Computed values

[PBE] ScYGeSiO₇ in P1: enthalpy of mixing ΔH_mix from the Cm end members Y₂GeSiO₇ and Sc₂GeSiO₇ = -2.768 meV/atom